## clean W(110), H2O adsorbed on a full inhibitor layer of hexafluoroacetylacetone (enol) (bound by Hhfac → C5HO2F6* + ½ H2; 2.0 per nm²), 1.48 nm² periodic slab, gas held at 10 Pa
transition-state theory on r2SCAN+rVV10 results
remark: this method missed its lab check on layers' densities and losses
log10 of the equilibrium fractional coverage by the intact molecule, ignoring reactions (250 °C): -1.6

## scission of AlI3* into AlI2* and I* on γ-TiAl(110) terminated by Al
rev-vdW-DF2 results
remark: this method missed its lab check; it probably has a faster way to split; no saddle was found on the path; a reactant or product has no intact minimum
energy of the proposed path's top relative to the gas-phase reactant: -2.30 eV

## the gas-phase dissociation SiF2(SH) → SiF2 + SH
PBE0-D3(BJ)//ωB97X-D3(BJ) results
remark: not checked against measurements
bond dissociation energy at 0 K: 1.96 eV

## amorphous In2O3, In atom (bonded to 6 O at 2.16 to 2.36 Å), defect-free, quenched sample 4
r2SCAN results
remark: such values missed their lab check, which had only other elements; a learned potential made the glass
quadrupole coupling C_Q of ¹¹⁵In: 190 MHz
field-gradient asymmetry η: 0.52

## Sc-doped monoclinic HfO2 (P21/c) with 6.25% of cation sites doped, charge-compensating O vacancies on 1.56% of O sites and uncompensated O vacancies on a further 3.12%, unstressed, disorder represented by a single Hf30Sc2O61 quasirandom cell
HSE06 results
remark: not checked against measurements
shortest edge of the pseudocubic cell: 5.126 Å
middle edge of the pseudocubic cell: 5.165 Å
longest edge of the pseudocubic cell: 5.284 Å

## gas-phase DEA reaction e⁻ + CdO → Cd + O⁻
ωB97M-V//ωB97X-D3(BJ) results
remark: not checked against measurements; spin-contaminated; the neutral has a lower form
thermochemical threshold energy at 0 K: -0.64 eV

## Cu(111) with Co in a quarter of its top layer
PBEsol results
remark: the added element's arrangement is assumed
d-band centre of top-layer Co relative to the Fermi level: -1.06 eV
d-band centre of top-layer Cu relative to the Fermi level: -2.46 eV

## amorphous oxide with a metal composition of In:Ga:Zn = 5:1:3, Ga atom (bonded to 4 O; 3.66 Å from the defect) at interstitial H (charge +1; as a hydroxyl; nearest metals Zn at 2.3 Å, In at 2.6 Å, In at 2.7 Å, In at 2.7 Å and Zn at 3.0 Å)
LAK on r2SCAN geometries results
remark: such values missed their lab check; a learned potential made the glass
quadrupole coupling C_Q of ⁷¹Ga: 21.7 MHz